- bare Ru(0001) against amorphous Si₃N₄ having 4.3 NH₂ and 4.3 NH sites per nm², initial uptake of tetrakis(dimethylamido)titanium after the inhibitor (dimethylamino)trimethylsilane (100 Pa; a full layer wherever it stays), 10 Pa precursor partial pressure: transition-state theory on rev-vdW-DF2//r²SCAN+rVV10 (no better than guessing on published processes) (remark: this method missed its lab check on sticking probabilities; first steps on ideal surfaces, not a film's selectivity; one patch of a glass that a learned potential made; the limits are for a further step that takes 1 s or no time; the slab has a lower form; this approach missed its lab check on selectivity; uptake on Ru(0001) may be too high) log10 uptake-rate ratio, Ru(0001) over Si₃N₄, at 150 °C (lower bound) -15.6, log10 uptake-rate ratio, Ru(0001) over Si₃N₄, at 250 °C (lower bound) -13.1, log10 uptake-rate ratio, Ru(0001) over Si₃N₄, at 350 °C (lower bound) -11.5, upper limit of log10(R_Ru(0001)/R_Si₃N₄) for uptake at 150 °C -12.4, upper limit of log10(R_Ru(0001)/R_Si₃N₄) for uptake at 250 °C -10.5, upper limit of log10(R_Ru(0001)/R_Si₃N₄) for uptake at 350 °C -9.2